Computed values

When a neutral vacant Si site in YAuSi (yttrium gold silicide) (space group #187) (pure-element reservoirs, 36-atom supercell) is calculated with PBEsol (remark: doubtful: it relaxed to a cell whose proportions differ from the given one's by over 8%), the ΔE$_{f}$ is 2.00 eV.
When a neutral Co antisite on the Sn site in Zr-Co-Al-Sn compound Zr$_{3}$CoAl$_{3}$Sn$_{2}$ (space group #157) (pure-element reservoirs, 27-atom supercell) is calculated with MACE-MPA-0 (machine-learned potential), the ΔE$_{f}$ is -0.07 eV.
We ran SCAN on a neutral Cd vacancy (next to 4 Te) in Cd6STe5 (space group C222) (24-atom cell, from the pure elements) (remark: doubtful: it includes the strain energy of another functional's geometry) and found that its ΔE$_{f}$ is 2.81 eV.
We ran PBEsol on a neutral vacant O site in Sc$_{3}$AuO (scandium gold oxide) (space group #140) (pure-element reservoirs, 30-atom supercell) and found that its ΔE$_{f}$ is 6.84 eV.